Simulation summary

formula & case & method & remark & result \\
\hline
hydroxylated α-Al2O3(0001), with 15.3 bridging OH per nm² & reaction O-TaCl4* + H2O → O-TaCl3(OH)* + HCl (co-reactant's ligand exchange; following O-H* + TaCl5 → O-TaCl4* + HCl; the grafted Ta is bonded to one O and two OH of the surface), 1.37 nm² cell & transition-state theory on rev-vdW-DF2//r2SCAN+rVV10 & r2SCAN+rVV10 missed its lab check on barriers; a higher saddle may lie on the way; a lower path may exist & log10 of the rate constant (s⁻¹) for reaction from the adsorbed state at 300 °C 4.0; log10 of the rate constant (s⁻¹) for reaction from the adsorbed state at 400 °C 5.1 \\
hydroxylated m-HfO$_2$(001) at a bridging OH coverage of 7.6 nm⁻² & F atom (bonded to N; one of 3 alike) of intact adsorbed NF3, adsorbed at an areal density of 0.95/nm² & r2SCAN on r2SCAN+rVV10 geometries & at best metastable, as a reacted form is lower & atoms-in-molecules (AIM) charge on F in the ground state -0.28 e; full span of initial-state F 1s XPS shifts within the set of like atoms (highest − lowest) 0.08 eV \\
free-standing β-Ga$_2$O$_3$ (100) slab (C2/m phase) with 6 cation layers & hkl for a, b, c = 12.2, 3.0, 5.8 Å, (2×1) lateral supercell, no adsorbates, 1 Al_Ga in each 35 Å² surface cell, dopants mid-film & one-shot HSE06 on r2SCAN+rVV10 orbitals and geometries & not checked against measurements; the k-mesh can miss a band edge & IP (surface with the higher vacuum level) 8.18 eV; E$_{vac}$ − E$_{VBM}$ at the surface with the lower E$_{vac}$ 8.06 eV; EA (higher-vacuum-level surface) 4.13 eV; electron affinity of the surface with the lower vacuum level 4.01 eV; calculated band gap E$_g$ (counting any surface states) 4.0 eV \\
the aqueous cleavage of the Si-O bond of Si(OSiH3)F2-OSiH3 (a cluster model of SiO2) by H3PO4 & no further explicit waters, etchant at 1 mol/L, associative path & ωB97M-V/SMD//B3LYP-D4 & this method missed its lab check & electronic energy of the entrance-channel complex relative to the separated-reactant asymptote -37.9 kJ mol⁻¹; electronic energy ΔE of the first TS (formation of the silicon-oxygen bond) with the isolated reactants as zero -22.3 kJ mol⁻¹; electronic energy of the intermediate adduct with respect to the isolated reactants -27.4 kJ mol⁻¹; ΔE(TS2, Si–O cleavage + H transfer) vs. separated reactants 5.9 kJ mol⁻¹; electronic energy of the product complex relative to the isolated reactants -17.8 kJ mol⁻¹ \\
clean β-Ga$_2$O$_3$(010) slab & C atom (in C4H10Al; bonded to 2 H, C and Al) of reacted AlEt3 (split into C4H10Al (on Ga and O) and C2H5 (on Ga)), adsorbed at an areal density of 0.73/nm² & r2SCAN ΔSCF on r2SCAN+rVV10 geometries & not checked against measurements; the surface is metastable, as it has a lower form; other products may be lower & ΔE$_B$(C 1s) with C bonded to 2 H, C and Al in gas-phase AlEt3 as zero 0.07 eV; initial-state contribution to the C 1s core-level shift relative to C bonded to 2 H, C and Al in gaseous AlEt3 0.99 eV; screening part of the C 1s shift with respect to C bonded to 2 H, C and Al in gaseous triethylaluminium -0.92 eV \\
reactant complex of the gas-phase protolysis Al(CH3CH(CH3)O)(CH3)2 + CH3OH → Al(CH3O)(CH3)2 + CH3CH(CH3)OH & 2S+1 = 1 & ωB97X-D3(BJ) & - & r(Al–O) of the scissile bond 1.76 Å; bond order (Mayer) of the Al–O bond broken on going from reactants to products 0.94; r(H–O) of the scissile bond 0.98 Å; bond order (Mayer) of the H–O bond broken on going from reactants to products 0.90; Al–O distance (bond formed in the reaction) 1.99 Å; Al-O MBO (bond formed on reaction) 0.46 \\
α-AlF$_3$(01$\bar{1}$2), five-coordinated site & ligand transfer F* + BCl3 → Cl* + BFCl2, which hands Cl to a top Al atom (originally bonded to 5 F; already with 1 Cl in place of as many F), simulation cell with a 1.92 nm² cross-section parallel to the surface & ωB97M-V//r2SCAN+rVV10 & not checked against measurements & energy of the lowest-energy bound state located relative to the separated reactants -1.47 eV \\
OH-terminated α-cristobalite SiO$_2$(101), 4.9 single SiOH/nm² & reaction O-Zr(NMe2)3* + OH → O-Zr(NMe2)2(NMeCH2)* + H2O (hydrogen abstraction by a radical; following O-H* + Zr(NMe2)4 → O-Zr(NMe2)3* + HNMe2; the grafted Zr is bonded to one O and one OH of the surface), cell cross-section 1.63 nm² parallel to the surface & RPBE//r2SCAN+rVV10 & not checked against measurements; no saddle was found; the starting surface has a lower form & overall barrier height, largest energy difference between any state and a later, higher one, counting desorption 0.05 eV \\